Task: estimate the r2SCAN result for Ti4Co6Rh2In3Ge (R-3m).
Answer: shear modulus 83 GPa and modulus of elasticity 214 GPa

Task: estimate the r²SCAN+rVV10 result for rhombohedral Bi2CdSe4 (R-3m, No. 166).
Answer: shear modulus 20.3 GPa and modulus of elasticity 51.8 GPa

Task: estimate the r²SCAN+rVV10 result for orthorhombic BaSi3Zn (Pnma, No. 62).
Answer: shear modulus 46 GPa and modulus of elasticity 112 GPa

Task: estimate the r²SCAN+rVV10 result for trigonal BrCr2ISe2 (P3m1, No. 156).
Answer: shear modulus 19 GPa and modulus of elasticity 46 GPa

Task: estimate the r2SCAN result for orthorhombic KO6SrTaTc (Cmmm, No. 65).
Answer: shear modulus 115 GPa and modulus of elasticity 287 GPa

Task: estimate the r²SCAN+rVV10 result for RuHg3Sn (R-3m).
Answer: shear modulus 47 GPa and modulus of elasticity 121 GPa

Task: estimate the r²SCAN+U result for Na3Ru3Mo5O24 (P1).
Answer: shear modulus 50 GPa and modulus of elasticity 128 GPa

Q: What does r²SCAN+U give for monoclinic Co2F7 (C2/c, No. 15)?
A: The shear modulus is 21 GPa and the modulus of elasticity is 48 GPa.

Task: estimate the PBEsol result for cubic C32FeHf25Zr6 (Pm-3m, No. 221).
Answer: shear modulus 183 GPa and modulus of elasticity 440 GPa

Q: What does r²SCAN+U give for tetragonal O4RuTi (I4_1md, No. 109)?
A: The shear modulus is 106 GPa and the modulus of elasticity is 279 GPa.

Q: What does r²SCAN+rVV10 give for rhombohedral Po2SSb2 (R-3m, No. 166)?
A: The shear modulus is 19 GPa and the modulus of elasticity is 48 GPa.

Q: What does r2SCAN give for tetragonal AsCrO3ScSr2 (P4/nmm, No. 129)?
A: The shear modulus is 49.8 GPa and the modulus of elasticity is 126 GPa.